First-principles data

crystal & system & theory & remark & result \\
\hline
gas-phase reaction MoOF4 + SiCl(OSiH3)3 → MoOClF3 + SiF(OSiH3)3 & second reactant: a molecular model of a chloride; surface modeled: silica & transition-state theory with Eckart tunneling on r2SCAN-D4//ωB97X-D3(BJ) & not checked against measurements & common logarithm of the high-pressure limiting rate coefficient in cm³ molecule⁻¹ s⁻¹ at 100 °C -25.0; common logarithm of the high-pressure limiting rate coefficient in cm³ molecule⁻¹ s⁻¹ at 200 °C -23.0; common logarithm of the high-pressure limiting rate coefficient in cm³ molecule⁻¹ s⁻¹ at 300 °C -21.7; common logarithm of the high-pressure limiting rate coefficient in cm³ molecule⁻¹ s⁻¹ at 400 °C -20.8 \\
WH(O)F$_{3}$ + H$_{2}$ → WH$_{2}$(O)F$_{2}$ + HF (gas-phase protonolysis) & - & transition-state theory with Eckart tunneling on r2SCAN-D4//ωB97X-D3(BJ) (ωB97X-V for some structures) & the same calculation in ωB97M-V missed its lab check on rates & common logarithm of the high-pressure limiting rate coefficient in cm³ molecule⁻¹ s⁻¹ at 100 °C -32.8; common logarithm of the high-pressure limiting rate coefficient in cm³ molecule⁻¹ s⁻¹ at 200 °C -28.5; common logarithm of the high-pressure limiting rate coefficient in cm³ molecule⁻¹ s⁻¹ at 300 °C -25.6; common logarithm of the high-pressure limiting rate coefficient in cm³ molecule⁻¹ s⁻¹ at 400 °C -23.6 \\
the gas-phase silylation NbH3Cp2 + SiH4 → NbH2(SiH3)Cp2 + H2 & - & transition-state theory with Eckart tunneling on PW6B95-D3(BJ)//ωB97X-D3(BJ) & not checked against measurements; a lower saddle may exist & common logarithm of the high-pressure limiting rate coefficient in cm³ molecule⁻¹ s⁻¹ at 100 °C -40.0; common logarithm of the high-pressure limiting rate coefficient in cm³ molecule⁻¹ s⁻¹ at 200 °C -34.4; common logarithm of the high-pressure limiting rate coefficient in cm³ molecule⁻¹ s⁻¹ at 300 °C -30.7; common logarithm of the high-pressure limiting rate coefficient in cm³ molecule⁻¹ s⁻¹ at 400 °C -28.0 \\
NbF$_{3}$I$_{2}$ + HI → NbF$_{2}$I$_{3}$ + HF (gas-phase protonolysis) & - & transition-state theory with Eckart tunneling on PBE0-D3(BJ)//ωB97X-D3(BJ) & the same calculation in ωB97M-V missed its lab check on rates & common logarithm of the high-pressure limiting rate coefficient in cm³ molecule⁻¹ s⁻¹ at 100 °C -18.2; common logarithm of the high-pressure limiting rate coefficient in cm³ molecule⁻¹ s⁻¹ at 200 °C -17.3; common logarithm of the high-pressure limiting rate coefficient in cm³ molecule⁻¹ s⁻¹ at 300 °C -16.7; common logarithm of the high-pressure limiting rate coefficient in cm³ molecule⁻¹ s⁻¹ at 400 °C -16.2 \\
gas-phase abstraction Mo(PhMe)2 + OH → Mo(cyclo[C(CH2)CHCHCHCHCH])(PhMe) + H2O & - & transition-state theory with Eckart tunneling on r2SCAN-D4//ωB97X-D3(BJ) & not checked against measurements; in ωB97M-V at 300 °C it's limited by collisions, so only an upper bound; overstated, as the saddle lies below the reactants & common logarithm of the high-pressure limiting rate coefficient in cm³ molecule⁻¹ s⁻¹ at 100 °C -9.3; common logarithm of the high-pressure limiting rate coefficient in cm³ molecule⁻¹ s⁻¹ at 200 °C -9.2; common logarithm of the high-pressure limiting rate coefficient in cm³ molecule⁻¹ s⁻¹ at 300 °C -9.2; common logarithm of the high-pressure limiting rate coefficient in cm³ molecule⁻¹ s⁻¹ at 400 °C -9.1 \\
MoCl$_{3}$I$_{2}$ + HI → MoCl$_{2}$I$_{3}$ + HCl (gas-phase protonolysis) & - & transition-state theory with Eckart tunneling on PW6B95-D3(BJ)//ωB97X-D3(BJ) & the same calculation in ωB97M-V missed its lab check on rates & common logarithm of the high-pressure limiting rate coefficient in cm³ molecule⁻¹ s⁻¹ at 100 °C -16.5; common logarithm of the high-pressure limiting rate coefficient in cm³ molecule⁻¹ s⁻¹ at 200 °C -15.9; common logarithm of the high-pressure limiting rate coefficient in cm³ molecule⁻¹ s⁻¹ at 300 °C -15.6; common logarithm of the high-pressure limiting rate coefficient in cm³ molecule⁻¹ s⁻¹ at 400 °C -15.3 \\
ligand redistribution RhHCl$_{2}$(g) + SiH$_{4}$(g) → RhH$_{2}$Cl(g) + SiH$_{3}$Cl(g) & - & transition-state theory with Eckart tunneling on r2SCAN-D4//ωB97X-D3(BJ) & not checked against measurements; the pair may lose H2 instead; needs a change of spin, so may be far slower; a path in another spin may be far faster & log10 k$_{HPL}$ (triplet pathway, T = 100 °C, k in cm³/molecule/s) -20.9; log10 k$_{HPL}$ (triplet pathway, T = 200 °C, k in cm³/molecule/s) -19.3; log10 k$_{HPL}$ (triplet pathway, T = 300 °C, k in cm³/molecule/s) -18.3; log10 k$_{HPL}$ (triplet pathway, T = 400 °C, k in cm³/molecule/s) -17.5 \\
O + RhH(CO)$_{4}$ → OH + Rh(CO)$_{4}$ (abstraction, gas phase) & - & transition-state theory with Eckart tunneling on ωB97M-V//ωB97X-D3(BJ) & not checked against measurements; a lower saddle may exist; overstated, as the saddle lies below the reactants & common logarithm of the high-pressure limiting rate coefficient in cm³ molecule⁻¹ s⁻¹ at 100 °C -10.6; common logarithm of the high-pressure limiting rate coefficient in cm³ molecule⁻¹ s⁻¹ at 200 °C -10.7; common logarithm of the high-pressure limiting rate coefficient in cm³ molecule⁻¹ s⁻¹ at 300 °C -10.7; common logarithm of the high-pressure limiting rate coefficient in cm³ molecule⁻¹ s⁻¹ at 400 °C -10.7 \\
ligand redistribution NbBr$_{5}$(g) + SiH$_{2}$Cl$_{2}$(g) → NbHBr$_{4}$(g) + SiHBrCl$_{2}$(g) & - & transition-state theory with Eckart tunneling on PBE0-D3(BJ)//ωB97X-D3(BJ) & not checked against measurements & common logarithm of the high-pressure limiting rate coefficient in cm³ molecule⁻¹ s⁻¹ at 100 °C -22.9; common logarithm of the high-pressure limiting rate coefficient in cm³ molecule⁻¹ s⁻¹ at 200 °C -21.3; common logarithm of the high-pressure limiting rate coefficient in cm³ molecule⁻¹ s⁻¹ at 300 °C -20.3; common logarithm of the high-pressure limiting rate coefficient in cm³ molecule⁻¹ s⁻¹ at 400 °C -19.5 \\
the gas-phase oxidative addition Ir(EtCp)(CO) + CH3CH2I → Ir(C2H5)(EtCp)I(CO) & - & transition-state theory with Eckart tunneling on r2SCAN-D4//ωB97X-D3(BJ) & the same calculation in ωB97M-V missed its lab check on rates; needs a change of spin, so may be far slower; overstated, as the saddle lies below the reactants; may be far slower at low pressure; a path in another spin may be far faster; strong spin-orbit coupling is left out; backside and radical paths weren't searched & log10 of the HPL rate coefficient (cm³ molecule⁻¹ s⁻¹) on the singlet PES at 100 °C -10.9; log10 of the HPL rate coefficient (cm³ molecule⁻¹ s⁻¹) on the singlet PES at 200 °C -12.0; log10 of the HPL rate coefficient (cm³ molecule⁻¹ s⁻¹) on the singlet PES at 300 °C -12.8; log10 of the HPL rate coefficient (cm³ molecule⁻¹ s⁻¹) on the singlet PES at 400 °C -13.3 \\
gas-phase abstraction Cu(iPr-amd) + NH$_{2}$ → Cu(CH$_{3}$CH(CH$_{2}$)NC(CH$_{3}$)NCH(CH$_{3}$)CH$_{3}$) + NH$_{3}$ & iPr-amd: N,N'-diisopropylacetamidinate & transition-state theory with Eckart tunneling on r2SCAN-D4//ωB97X-D3(BJ) & not checked against measurements; overstated, as the saddle lies below the reactants; the pair may be trapped as a complex & common logarithm of the high-pressure limiting rate coefficient in cm³ molecule⁻¹ s⁻¹ at 100 °C -9.2; common logarithm of the high-pressure limiting rate coefficient in cm³ molecule⁻¹ s⁻¹ at 200 °C -9.2; common logarithm of the high-pressure limiting rate coefficient in cm³ molecule⁻¹ s⁻¹ at 300 °C -9.1; common logarithm of the high-pressure limiting rate coefficient in cm³ molecule⁻¹ s⁻¹ at 400 °C -9.1 \\
RhCl(CO)$_{2}$ + CH$_{3}$C(O)OH → Rh(CH$_{3}$C(O)O)(CO)$_{2}$ + HCl (protonolysis, gas phase) & - & transition-state theory with Eckart tunneling on PW6B95-D3(BJ)//ωB97X-D3(BJ) & the same calculation in ωB97M-V missed its lab check on rates; overstated, as the saddle lies below the reactants & common logarithm of the high-pressure limiting rate coefficient in cm³ molecule⁻¹ s⁻¹ at 100 °C -12.9; common logarithm of the high-pressure limiting rate coefficient in cm³ molecule⁻¹ s⁻¹ at 200 °C -13.4; common logarithm of the high-pressure limiting rate coefficient in cm³ molecule⁻¹ s⁻¹ at 300 °C -13.7; common logarithm of the high-pressure limiting rate coefficient in cm³ molecule⁻¹ s⁻¹ at 400 °C -13.9 \\
SiClF(CH$_{3}$)$_{2}$ + HF → SiClF$_{2}$CH$_{3}$ + CH$_{4}$ (gas-phase protonolysis) & - & transition-state theory with Eckart tunneling on PW6B95-D3(BJ)//ωB97X-D3(BJ) & the same calculation in ωB97M-V missed its lab check on rates & common logarithm of the high-pressure limiting rate coefficient in cm³ molecule⁻¹ s⁻¹ at 100 °C -33.0; common logarithm of the high-pressure limiting rate coefficient in cm³ molecule⁻¹ s⁻¹ at 200 °C -28.9; common logarithm of the high-pressure limiting rate coefficient in cm³ molecule⁻¹ s⁻¹ at 300 °C -26.2; common logarithm of the high-pressure limiting rate coefficient in cm³ molecule⁻¹ s⁻¹ at 400 °C -24.3 \\
ligand-exchange reaction NbBr$_{5}$ + Al(N(CH$_{3}$)$_{2}$)3 → Nb(N(CH$_{3}$)$_{2}$)Br$_{4}$ + Al(N(CH$_{3}$)$_{2}$)2Br in the gas phase & - & transition-state theory with Eckart tunneling on r2SCAN-D4//ωB97X-D3(BJ) & not checked against measurements; in ωB97M-V at 300 °C it's limited by collisions, so only an upper bound; overstated, as the saddle lies below the reactants & common logarithm of the high-pressure limiting rate coefficient in cm³ molecule⁻¹ s⁻¹ at 100 °C -9.7; common logarithm of the high-pressure limiting rate coefficient in cm³ molecule⁻¹ s⁻¹ at 200 °C -9.7; common logarithm of the high-pressure limiting rate coefficient in cm³ molecule⁻¹ s⁻¹ at 300 °C -9.8; common logarithm of the high-pressure limiting rate coefficient in cm³ molecule⁻¹ s⁻¹ at 400 °C -10.6 \\
ligand redistribution SiH$_{2}$I$_{2}$(g) + SiCl$_{4}$(g) → SiHClI$_{2}$(g) + SiHCl$_{3}$(g) & - & transition-state theory with Eckart tunneling on CCSD(T)//ωB97X-D3(BJ) & not checked against measurements; its basis overbinds saddles with such heavy atoms, so the barrier is probably too low & common logarithm of the high-pressure limiting rate coefficient in cm³ molecule⁻¹ s⁻¹ at 100 °C -41.3; common logarithm of the high-pressure limiting rate coefficient in cm³ molecule⁻¹ s⁻¹ at 200 °C -35.9; common logarithm of the high-pressure limiting rate coefficient in cm³ molecule⁻¹ s⁻¹ at 300 °C -32.3; common logarithm of the high-pressure limiting rate coefficient in cm³ molecule⁻¹ s⁻¹ at 400 °C -29.8 \\
the gas-phase ligand exchange MoH(O)2F + SiH4 → MoH2(O)2 + SiH3F & - & transition-state theory with Eckart tunneling on PW6B95-D3(BJ)//ωB97X-D3(BJ) & not checked against measurements & common logarithm of the high-pressure limiting rate coefficient in cm³ molecule⁻¹ s⁻¹ at 100 °C -21.9; common logarithm of the high-pressure limiting rate coefficient in cm³ molecule⁻¹ s⁻¹ at 200 °C -20.1; common logarithm of the high-pressure limiting rate coefficient in cm³ molecule⁻¹ s⁻¹ at 300 °C -18.9; common logarithm of the high-pressure limiting rate coefficient in cm³ molecule⁻¹ s⁻¹ at 400 °C -18.0 \\
WO$_{2}$ClI + HI → WO$_{2}$I$_{2}$ + HCl (gas-phase protonolysis) & - & transition-state theory with Eckart tunneling on CCSD(T)//ωB97X-D3(BJ) & the same calculation in ωB97M-V missed its lab check on rates; its basis overbinds saddles with such heavy atoms, so the barrier is probably too low & common logarithm of the high-pressure limiting rate coefficient in cm³ molecule⁻¹ s⁻¹ at 100 °C -21.9; common logarithm of the high-pressure limiting rate coefficient in cm³ molecule⁻¹ s⁻¹ at 200 °C -20.2; common logarithm of the high-pressure limiting rate coefficient in cm³ molecule⁻¹ s⁻¹ at 300 °C -19.0; common logarithm of the high-pressure limiting rate coefficient in cm³ molecule⁻¹ s⁻¹ at 400 °C -18.2 \\
Si(OCH$_{3}$)$_{4}$ + N$_{2}$H$_{4}$ → Si(NHNH$_{2}$)(OCH$_{3}$)$_{3}$ + CH$_{3}$OH (gas-phase protonolysis) & - & transition-state theory with Eckart tunneling on PW6B95-D3(BJ)//ωB97X-D3(BJ) & the same calculation in ωB97M-V missed its lab check on rates & common logarithm of the high-pressure limiting rate coefficient in cm³ molecule⁻¹ s⁻¹ at 100 °C -30.3; common logarithm of the high-pressure limiting rate coefficient in cm³ molecule⁻¹ s⁻¹ at 200 °C -27.1; common logarithm of the high-pressure limiting rate coefficient in cm³ molecule⁻¹ s⁻¹ at 300 °C -24.9; common logarithm of the high-pressure limiting rate coefficient in cm³ molecule⁻¹ s⁻¹ at 400 °C -23.3 \\
AlH(CH$_{3}$)(OH) + H$_{2}$O → AlH(OH)$_{2}$ + CH$_{4}$ (gas-phase protonolysis) & - & transition-state theory with Eckart tunneling on PBE0-D3(BJ)//ωB97X-D3(BJ) & the same calculation in ωB97M-V missed its lab check on rates; overstated, as the saddle lies below the reactants & common logarithm of the high-pressure limiting rate coefficient in cm³ molecule⁻¹ s⁻¹ at 100 °C -11.9; common logarithm of the high-pressure limiting rate coefficient in cm³ molecule⁻¹ s⁻¹ at 200 °C -12.1; common logarithm of the high-pressure limiting rate coefficient in cm³ molecule⁻¹ s⁻¹ at 300 °C -12.3; common logarithm of the high-pressure limiting rate coefficient in cm³ molecule⁻¹ s⁻¹ at 400 °C -12.4 \\
gas-phase oxidative addition of HI to Pt(CH$_{3}$)$_{2}$(CO)$_{2}$ to form PtH(CH$_{3}$)$_{2}$I(CO)$_{2}$ & - & transition-state theory with Eckart tunneling on ωB97M-V//ωB97X-D3(BJ) & this method missed its lab check on rates; may be far slower at low pressure & common logarithm of the high-pressure limiting rate coefficient in cm³ molecule⁻¹ s⁻¹ at 100 °C -25.2; common logarithm of the high-pressure limiting rate coefficient in cm³ molecule⁻¹ s⁻¹ at 200 °C -22.7; common logarithm of the high-pressure limiting rate coefficient in cm³ molecule⁻¹ s⁻¹ at 300 °C -21.1; common logarithm of the high-pressure limiting rate coefficient in cm³ molecule⁻¹ s⁻¹ at 400 °C -19.9 \\
gas-phase reaction Hf(MeCp)2(CH3)2 + cyclo[NHSiH2NHSiH2] → Hf(NHSiH2NHSiH2CH3)(MeCp)2(CH3) & second reactant: a molecular model of a silazane ring of two Si; surface modeled: silicon nitride & transition-state theory with Eckart tunneling on r2SCAN-D4//ωB97X-D3(BJ) & not checked against measurements; a structure keeps a stray imaginary mode & common logarithm of the high-pressure limiting rate coefficient in cm³ molecule⁻¹ s⁻¹ at 100 °C -25.5; common logarithm of the high-pressure limiting rate coefficient in cm³ molecule⁻¹ s⁻¹ at 200 °C -23.8; common logarithm of the high-pressure limiting rate coefficient in cm³ molecule⁻¹ s⁻¹ at 300 °C -22.7; common logarithm of the high-pressure limiting rate coefficient in cm³ molecule⁻¹ s⁻¹ at 400 °C -21.9 \\
gas-phase reaction HF + SiCl(OSiH3)3 → HCl + SiF(OSiH3)3 & second reactant: a molecular model of a chloride; surface modeled: silica & transition-state theory with Eckart tunneling on PBE0-D3(BJ)//ωB97X-D3(BJ) & not checked against measurements & common logarithm of the high-pressure limiting rate coefficient in cm³ molecule⁻¹ s⁻¹ at 100 °C -29.5; common logarithm of the high-pressure limiting rate coefficient in cm³ molecule⁻¹ s⁻¹ at 200 °C -26.2; common logarithm of the high-pressure limiting rate coefficient in cm³ molecule⁻¹ s⁻¹ at 300 °C -23.9; common logarithm of the high-pressure limiting rate coefficient in cm³ molecule⁻¹ s⁻¹ at 400 °C -22.3 \\
RhF$_{6}$ + HCOOH → Rh(HCOO)F$_{5}$ + HF (gas-phase protonolysis) & - & transition-state theory with Eckart tunneling on ωB97M-V//ωB97X-D3(BJ) & this method missed its lab check on rates; another path may be far faster & common logarithm of the high-pressure limiting rate coefficient in cm³ molecule⁻¹ s⁻¹ at 100 °C -22.9; common logarithm of the high-pressure limiting rate coefficient in cm³ molecule⁻¹ s⁻¹ at 200 °C -20.7; common logarithm of the high-pressure limiting rate coefficient in cm³ molecule⁻¹ s⁻¹ at 300 °C -19.3; common logarithm of the high-pressure limiting rate coefficient in cm³ molecule⁻¹ s⁻¹ at 400 °C -18.3 \\
GeClF$_{3}$ + HF → GeF$_{4}$ + HCl (gas-phase protonolysis) & - & transition-state theory with Eckart tunneling on r2SCAN-D4//ωB97X-D3(BJ) & the same calculation in ωB97M-V missed its lab check on rates & common logarithm of the high-pressure limiting rate coefficient in cm³ molecule⁻¹ s⁻¹ at 100 °C -23.2; common logarithm of the high-pressure limiting rate coefficient in cm³ molecule⁻¹ s⁻¹ at 200 °C -21.1; common logarithm of the high-pressure limiting rate coefficient in cm³ molecule⁻¹ s⁻¹ at 300 °C -19.7; common logarithm of the high-pressure limiting rate coefficient in cm³ molecule⁻¹ s⁻¹ at 400 °C -18.7 \\